Computed values

Ruddlesden–Popper Sn₂Sr₃O₇ (space group Cmc2₁) | HSE | magnetization M 0.00 μ_B/atom